Computed values

crystal	space group	case	theory	remark	result
an extra Ni atom in amorphous As2Se3	-	charge -1, Fermi level at mid-gap, mean over cells' lowest sites	DFT (r2SCAN)	not checked against measurements; a learned potential made the glass; the guest binds to a flaw of the glass in some cells	solution energy (against bulk Ni) -0.10 eV; solution energy (against a free Ni atom) -4.70 eV
Re	P6₃/mmc, hexagonal	La(Re) center	DFT (r2SCAN)	not checked against measurements; may not be converged with the cell's size	solution energy (against bulk La) 4.09 eV
Ag	Fm-3m, cubic	Ca(Ag) center	optB86b-vdW on r2SCAN geometries	not checked against measurements	solution energy (against bulk Ca) -0.73 eV
AlTi₂C	P6₃/mmc, hexagonal	Bi(C) center	optB86b-vdW on r2SCAN geometries	not checked against measurements	solution energy (against bulk Bi and diamond) 8.06 eV
HfB₂	P6/mmm, hexagonal	Be(B) center, chemical-potential range limited by precipitation of the pure elements or by vacancies forming spontaneously, without other compounds as competing phases	DFT (r2SCAN)	not checked against measurements; may not be converged with the cell's size	solution energy (Hf-rich, Be from bulk Be) -0.89 eV; solution energy (B-rich, Be from bulk Be) 0.71 eV
IrSi	Pnma, orthorhombic	Sb(Ir) center	DFT (r2SCAN)	not checked against measurements	solution energy (against bulk Sb and bulk Ir) 3.16 eV
CoSi₂	Fm-3m, cubic	Cd(Si) center	optB86b-vdW on r2SCAN geometries	not checked against measurements	solution energy (against bulk Cd and bulk Si) 2.42 eV
W	Pm-3n	interstitial B, most stable site, B next to 7 W, B taken from α-rhombohedral B	DFT (r2SCAN)	this method missed its lab check on heats of solution	solution energy (without zero-point energy) 1.89 eV